Formula  Symmetry  Case  Theory  Remark  Result
single Mg atom on free-standing ML h-BN with an N-rich 5-7 tilt grain boundary (N-N bonds, misorientation 21.8°)  -  -  HSE06+rVV10 on r2SCAN+rVV10 geometries  not checked against measurements; the highest hop lies on one face, not in the crossing  barrier to pass through the sheet from where it lands (from above) 2.14 eV; barrier to pass through the sheet from where it lands (from below) 1.98 eV
gaseous IrHF⁻  -  triplet, anion of: fluorohydridoiridium  ωB97X-D3(BJ)  -  Ir-H distance 1.645 Å; Ir-F distance 2.005 Å; F-Ir-H angle 180 degrees
gas-phase dissociation AlMe2(OPh) → AlMe2 + OPh  -  -  r2SCAN-D4//ωB97X-D3(BJ)  not checked against measurements  bond dissociation energy at 0 K 4.12 eV
polar orthorhombic (Pca21) ZrO2 with Ge on 6.25% of the cation sites  -  (001) film at -1% biaxial strain, one quasi-random Zr30Ge2O64 cell, single domain, axis 1 the long one and 3 along the polarization as counted from fluorite  r2SCAN+rVV10  not checked against measurements  piezoelectric constant d33,f of a clamped film (along its normal) -4.09 pm/V
amorphous phase of In-Ga-Zn-O with 1:3:2 cation stoichiometry  -  In atom (with a share of the trapped electrons; neighbours O at 2.10, 2.10, 2.16, 2.43 and 2.59 Å; nearest metal Ga at 2.60 Å; 2.71 Å from the defect) at interstitial H (charge -1; as a hydroxyl; nearest metals Zn at 2.4 Å, In at 2.7 Å, Ga at 2.7 Å, Zn at 2.7 Å and In at 2.8 Å)  HSE06 on r2SCAN geometries  such values missed their lab check, which had only other elements; a learned potential made the glass; metals trap two of the electrons, and in HSE06 such forms are almost never as stable as charge +1; includes a lasting rearrangement of the glass  quadrupole coupling C_Q of ¹¹⁵In -340 MHz; field-gradient asymmetry η 0.55
monolayer puckered GeSe (free-standing) containing Zn_Ge  -  -  HSE06  an unsure charge correction; such values missed their lab check  transition level above valence band (+2/0) -0.52 eV; transition level below conduction band (+2/0) 2.43 eV; transition level relative to the vacuum level (+2/0) -5.63 eV
gaseous BClI2⁺  -  doublet, rearranged, cation of: chlorodiiodoborane  ωB97X-D3(BJ)  -  Hirshfeld charge on the B atom 0.12 e; Hirshfeld charge on the Cl atom 0.11 e; Hirshfeld charge on each I atom 0.38 e; Hirshfeld spin population on the B atom 0.02; Hirshfeld spin population on the Cl atom -0.01; Hirshfeld spin population on each I atom 0.49
freestanding (10-10)-oriented α-Al2O3 (corundum structure, R-3c) film 12 cation layers thick  -  indexed with a = 4.8 Å, b = 4.8 Å, c = 13.0 Å, slab cell relaxed in plane, per-area values normalized to the as-cut area, no adsorbates  PBEsol on r2SCAN+rVV10 geometries  not checked against measurements  surface energy (mean of both faces) 2.29 J/m²; energy relative to the bulk α (corundum, R-3c) phase 366.7 meV per cation; magnitude of the difference between its faces' vacuum levels 0.00 eV
bare Ag(111)  -  ordered monolayer of the thiol C4H10S (R-SH → RS* + ½ H2, R = butyl), 4.63 molecules per nm², 1 per cell  optB88-vdW on rev-vdW-DF2 geometries  not checked against measurements; without the metal adatoms that real thiolates bind  reaction energy per molecule (from the uncoated surface and the gas, negative if favourable) -1.11 eV
As7K2Ni12  P-6, No. 174  cell and coordinates from the r²SCAN meta-GGA  LAK  -  mean Fermi velocity 2.66 ×10⁵ m/s
hydroxylated monoclinic HfO2(001) surface bearing 7.6 bridging OH/nm², after 0.9 OH/nm² were substituted by Br  -  1.05 nm² slab cell  r2SCAN+rVV10  -  highest occupied level of the slab's upper half (relative to vacuum) -6.99 eV; lowest unoccupied level of the slab's upper half (relative to vacuum) -2.50 eV
gas-phase reaction RhBr3 → RhBr2 + Br  -  -  a collision-limit estimate on CCSD(T)//PBE0-D3(BJ)  not checked against measurements; a ground state's spin is unsure; the program warned about an electronic state  log10 of an upper bound on the high-pressure rate constant in s⁻¹ (200 °C) -9.6; log10 of an upper bound on the high-pressure rate constant in s⁻¹ (300 °C) -5.1; log10 of an upper bound on the high-pressure rate constant in s⁻¹ (400 °C) -2.0
gas-phase dissociative electron attachment e⁻ + FeCp(CO) → Fe(CO) + Cp⁻  -  -  B2GP-PLYP-D3(BJ)//ωB97X-D3(BJ)  not checked against measurements; spin-contaminated; a ground state's spin is unsure  thermochemical threshold energy at 0 K 1.80 eV
adsorbed NH3 + adsorbed O → adsorbed NH2 + adsorbed OH on Si-terminated CoSi2(111)  -  -  optB88-vdW//rev-vdW-DF2  not checked against measurements  reaction energy (each species adsorbed separately) -0.54 eV
amorphous InGaZnO4 generated with a cooling rate of 3 K/ps  -  Zn atom (with a share of the trapped electrons; neighbours O at 1.95, 1.97 and 2.02 Å; nearest metal Ga at 2.54 Å; 1.49 Å from the defect) at an O vacancy (charge 0; the missing O was bonded to 1 In, 1 Ga and 2 Zn; nearest metals Ga at 1.5 Å, Zn at 1.5 Å, In at 2.2 Å, Zn at 2.5 Å and Zn at 3.6 Å)  r2SCAN  not checked against measurements; a learned potential made the glass; with the core hole its sign may differ  initial-state Zn 1s binding-energy shift (relative to its element's mean in the defect-free film) 0.77 eV; initial-state Zn 1s binding-energy shift (relative to the same atom without the defect) 0.82 eV
clean (0001) facet of Ru  -  bis(ethylcyclopentadienyl)ruthenium adsorbed on a full inhibitor layer of thiophene (bound by thiophene → C4H4S*; 2.5 per nm²), in-plane cell area 1.57 nm²  r2SCAN+rVV10  not checked against measurements  molecular adsorption energy (negative if bound) -1.03 eV
clean W(110) single-crystal surface  -  ordered monolayer of the phosphonic acid C12H24F3O3P (R-PO(OH)2 → RPO3H* + ½ H2, R = 12,12,12-trifluorododecyl), coverage 3.54 molecules nm⁻², 1 per surface cell  rev-vdW-DF2  not checked against measurements  reaction energy per molecule (from the uncoated surface and the gas, negative if favourable) -3.61 eV; reaction energy per area (from the uncoated surface and the gas, negative if favourable) -12.8 eV/nm²; work function of the uncoated surface 5.06 eV
uncovered (111) face of aluminum  -  Cl atom (in ClH2Si; bonded to Si, and to Al of the surface) of reacted SiH2Cl2 (split into ClH2Si (on Al) and Cl (on Al)), surface coverage 0.91 nm⁻²  PBEsol ΔSCF on r2SCAN+rVV10 geometries  not checked against measurements; other products may be lower  core-level Cl 2p3/2 binding-energy shift (relative to Cl bonded to Si in gaseous SiH2Cl2, after adding the adsorbate-free surface's work function) -2.97 eV
SnS-type monolayer SnS  -  with +4% strain applied along zigzag at constant armchair lattice parameter, initialized polar and then relaxed  PBEsol  not checked against measurements; the polar form is unstable; another form is lower than the polar one  lattice constant along the armchair axis 4.088 Å; lattice constant along the zigzag axis 4.207 Å; thickness between its outer atomic planes 2.75 Å; polar displacement of the metals along the armchair axis 0.197 Å; in-plane 2D polarization 162 pC/m; effective charge of a metal atom over its polar displacement 4.4 e
polar o-HfO2 with 6.25% of the cations replaced by Ce  -  film orientation (111), biaxial strain -2%, one Hf30Ce2O64 SQS, switching path: uniform, polar ↔ spacer layer swap  r2SCAN+rVV10  not checked against measurements  switching barrier 54.1 meV per formula unit; energy of the reversed state relative to the start, with the dopants left in place 0.0 meV per formula unit; spontaneous polarization (half the charge switched along c) 54.7 μC/cm²; spontaneous polarization (normal to the film) 32.6 μC/cm²
a regular Ga-O bond near the interface of amorphous HfO2 on amorphous InGaZnO4  -  1.4 Å into the amorphous InGaZnO4 from interface 2, total charge 0, reaction: among the atoms of Ga-O + H2, a step that breaks Ga-O and H-H and forms Ga-O, In-H, Zn-O and O-H  HSE06  one path at one site in one model; a more direct path may be much lower; not checked against measurements  energy of the transition state relative to the neutral site alone and H2 in the gas 2.39 eV
amorphous In-Ga-Zn oxide (In:Ga:Zn = 2:1:3)  -  O atom (bonded to 1 In, 1 Ga and 1 Zn; 3.88 Å from the defect) at interstitial H (charge +1; as a hydroxyl; nearest metals Zn at 2.3 Å, Zn at 2.3 Å, Zn at 2.7 Å, Zn at 2.7 Å and Ga at 2.8 Å)  r2SCAN  such values missed their lab check; a learned potential made the glass; the sign means little, as η is near 1  quadrupole coupling C_Q of ¹⁷O 4.12 MHz; field-gradient asymmetry η 0.93
the gas-phase reaction Zn(OMe)2 + H2S → Zn(OMe)(SH) + MeOH  -  -  CCSD(T)//PBE0-D3(BJ)  not checked against measurements; the reactants first form a complex; the barrier from the reactants' complex may be much higher  activation enthalpy at 298 K (one step, from separated reactants) -20.9 kJ/mol
amorphous phase of In-Ga-Zn-O with 5:1:6 cation stoichiometry  -  Zn atom (bonded to 4 O; 3.34 Å from the defect) at an O vacancy holding one H (charge -1; as H on metal; the missing O was bonded to 1 In, 1 Ga and 2 Zn; nearest metals Zn at 1.9 Å, Ga at 1.9 Å, In at 2.2 Å, Zn at 2.3 Å and Zn at 3.4 Å)  r2SCAN  not checked against measurements; a learned potential made the glass; it may ionize in a larger cell; metals trap two of the electrons, and in HSE06 such forms are almost never as stable as charge +1; without the cell's charged background, about 0.2 eV higher per unit of positive charge; with the core hole its sign may differ  initial-state Zn 1s binding-energy shift (relative to its element's mean in the defect-free film) 0.09 eV; initial-state Zn 1s binding-energy shift (relative to the same atom without the defect) 0.10 eV